First-principles data

compound	space group	system	theory	remark	result
cubic Li-Lu-Ni-Pb compound LiLuNiPb	F-43m	+1.5% biaxial strain in the (001) plane	PBE0-1/3	doubtful: the k-points may have missed a band edge, or a crossing of bands	computed band gap 1.02 eV
CoAgCuAl	Pmmm	-	DFT-PBEsol	-	average volume per atom 12.8 Å^3/atom